Simulation summary

formula	case	theory	remark	result
Si dangling bond with three Si back-bonds in the near-interface region of Si(001) covered by HfSiO4	0.5 Å into the Si from interface 2, the lower (001) face of Si against HfSiO4, total charge -1, reaction: Si-H + H in a bond of the channel → bare Si + H2	HISS + transition-state theory with a kT/h prefactor	one path at one site in one model; the bonds that change differ from those named; the same calculation in HSE06 missed its lab check	order of magnitude, log10(k/s⁻¹), of the forward rate with zero-point vibrational energy correction at 125 °C -5.4; order of magnitude, log10(k/s⁻¹), of the forward rate with zero-point vibrational energy correction at 400 °C 2.3; log10 of the ZPE-corrected reverse rate constant in s⁻¹ at 125 °C -0.4; log10 of the ZPE-corrected reverse rate constant in s⁻¹ at 400 °C 5.3
vacant O site near the interface of SiO2 on the (001) surface of Si0.5Ge0.5 strained to Si	2.0 Å into the amorphous SiO2 from interface 1, total charge 0, reaction: Si-Si + H2 → Si-H + H-Si	HSE06 + transition-state theory with a kT/h prefactor	one path at one site in one model; may include a change elsewhere in the stack; not checked against measurements	order of magnitude, log10(k/s⁻¹), of the forward rate with zero-point vibrational energy correction at 125 °C -10.1; order of magnitude, log10(k/s⁻¹), of the forward rate with zero-point vibrational energy correction at 400 °C -0.5; log10 of the ZPE-corrected reverse rate constant in s⁻¹ at 125 °C -16.9; log10 of the ZPE-corrected reverse rate constant in s⁻¹ at 400 °C -4.5
Si DB backed by three C atoms near the interface of SiO2 with the polar faces of 4H-SiC, interface model 3	0.6 Å into the 4H-SiC from interface 1, the Si face, (0001), of 4H-SiC against SiO2, total charge 0, reaction: Si• + NH3 → Si-NH2 + H	LC-ωPBE + transition-state theory with a kT/h prefactor	one path at one site in one model; the dangling bond's spin starts on another atom; the bonds that change differ from those named; the released atom ends up bonded, not free; not checked against measurements	order of magnitude, log10(k/s⁻¹), of the forward rate with zero-point vibrational energy correction at 125 °C 5.3; order of magnitude, log10(k/s⁻¹), of the forward rate with zero-point vibrational energy correction at 400 °C 8.7; log10 of the ZPE-corrected reverse rate constant in s⁻¹ at 125 °C -12.4; log10 of the ZPE-corrected reverse rate constant in s⁻¹ at 400 °C -1.8
dangling bond on an As atom bonded to two Ga and one As, near the interface of Al2O3 deposited on the As-terminated GaAs(001) surface	1.2 Å into the GaAs from interface 1, the upper As-terminated (001) face of GaAs against Al2O3, total charge 0, reaction: As-H → bare As + H on a nearby anion	RPBE + transition-state theory with a kT/h prefactor	one path at one site in one model; not checked against measurements	order of magnitude, log10(k/s⁻¹), of the forward rate with zero-point vibrational energy correction at 125 °C -2.0; order of magnitude, log10(k/s⁻¹), of the forward rate with zero-point vibrational energy correction at 400 °C 4.3; log10 of the ZPE-corrected reverse rate constant in s⁻¹ at 125 °C 2.8; log10 of the ZPE-corrected reverse rate constant in s⁻¹ at 400 °C 7.1
unsaturated bond on Ge coordinated by three O atoms close to where nitrided GeO2 meets the Ge(001) surface	5.1 Å into the amorphous GeO2 from interface 1, total charge 0, reaction: Ge• + HCl → Ge-Cl + H	HISS + transition-state theory with a kT/h prefactor	one path at one site in one model; the released atom ends up bonded, not free; not checked against measurements	order of magnitude, log10(k/s⁻¹), of the forward rate with zero-point vibrational energy correction at 125 °C 3.1; order of magnitude, log10(k/s⁻¹), of the forward rate with zero-point vibrational energy correction at 400 °C 7.4; log10 of the ZPE-corrected reverse rate constant in s⁻¹ at 125 °C -1.7; log10 of the ZPE-corrected reverse rate constant in s⁻¹ at 400 °C 4.5
AsGaIn≡As• centre near the interface of Al2O3 on As-terminated In0.5Ga0.5As(001)	1.4 Å into the In0.5Ga0.5As from interface 2, the lower As-terminated (001) face of In0.5Ga0.5As against Al2O3, total charge 0, reaction: among the atoms of As-H + HF, a step that breaks As-H, As-H and Al-F and forms As-F and H-H	HISS + transition-state theory with a kT/h prefactor	one path at one site in one model; a more direct path may be much lower; an end point may not be fully relaxed; more than one step, with one saddle converged; not checked against measurements	order of magnitude, log10(k/s⁻¹), of the forward rate with zero-point vibrational energy correction at 125 °C -19.3; order of magnitude, log10(k/s⁻¹), of the forward rate with zero-point vibrational energy correction at 400 °C -5.9
near-interface Si dangling bond with three O back-bonds at SiO2/Si(110)	4.3 Å into the amorphous SiO2 from interface 2, total charge 0, reaction: Si-H + H′2 → Si-H′ + HH′	r2SCAN+rVV10 + transition-state theory with a kT/h prefactor	one path at one site in one model; the same calculation in HSE06 missed its lab check	order of magnitude, log10(k/s⁻¹), of the forward rate with zero-point vibrational energy correction at 125 °C -17.8; order of magnitude, log10(k/s⁻¹), of the forward rate with zero-point vibrational energy correction at 400 °C -5.0; log10 of the ZPE-corrected reverse rate constant in s⁻¹ at 125 °C -18.9; log10 of the ZPE-corrected reverse rate constant in s⁻¹ at 400 °C -5.7
normal Hf-O bond near the interface of (001) monoclinic HfO2 on amorphous SiO2	0.1 Å into the monoclinic HfO2 from interface 2, total charge 0, reaction: among the atoms of Hf-O + H2, a step that breaks Si-O and H-H and forms Si-H, Si-O and O-H	RPBE + transition-state theory with a kT/h prefactor	one path at one site in one model; a more direct path may be much lower; not checked against measurements	order of magnitude, log10(k/s⁻¹), of the forward rate with zero-point vibrational energy correction at 125 °C -17.0; order of magnitude, log10(k/s⁻¹), of the forward rate with zero-point vibrational energy correction at 400 °C -4.5; log10 of the ZPE-corrected reverse rate constant in s⁻¹ at 125 °C 3.5; log10 of the ZPE-corrected reverse rate constant in s⁻¹ at 400 °C 7.6
Si dangling bond backed by two Si and one Ge near the interface of the HfO2/SiO2 stack on Si0.75Ge0.25(001) strained to Si	0.4 Å into the Si0.75Ge0.25 from interface 1, the upper (001) face of Si0.75Ge0.25 against SiO2, total charge 0, reaction: Si-H + HF → Si-F + H2	RPBE + transition-state theory with a kT/h prefactor	one path at one site in one model; not checked against measurements	order of magnitude, log10(k/s⁻¹), of the forward rate with zero-point vibrational energy correction at 125 °C -13.3; order of magnitude, log10(k/s⁻¹), of the forward rate with zero-point vibrational energy correction at 400 °C -2.4; log10 of the ZPE-corrected reverse rate constant in s⁻¹ at 125 °C -17.4; log10 of the ZPE-corrected reverse rate constant in s⁻¹ at 400 °C -4.8
a Si dangling bond (backed by two O and one Si) near the interface of SiO2 on Si0.75Ge0.25(110) strained to Si	1.4 Å into the amorphous SiO2 from interface 1, total charge 0, reaction: Si-Cl + H2O → Si-OH + HCl	HSE06 + transition-state theory with a kT/h prefactor	one path at one site in one model; a higher saddle may be missing; not checked against measurements	order of magnitude, log10(k/s⁻¹), of the forward rate with zero-point vibrational energy correction at 125 °C -0.1; order of magnitude, log10(k/s⁻¹), of the forward rate with zero-point vibrational energy correction at 400 °C 5.4; log10 of the ZPE-corrected reverse rate constant in s⁻¹ at 125 °C -1.4; log10 of the ZPE-corrected reverse rate constant in s⁻¹ at 400 °C 4.7
a Ga dangling bond (backed by three N) near the interface of SiO2 on the polar faces of Al0.25Ga0.75N	0.6 Å into the Al0.25Ga0.75N from interface 1, the metal face, (0001), of Al0.25Ga0.75N against SiO2, total charge 0, reaction: Ga-H → bare Ga + H on a nearby anion	HISS + transition-state theory with a kT/h prefactor	one path at one site in one model; not checked against measurements	order of magnitude, log10(k/s⁻¹), of the forward rate with zero-point vibrational energy correction at 125 °C -12.9; order of magnitude, log10(k/s⁻¹), of the forward rate with zero-point vibrational energy correction at 400 °C -2.1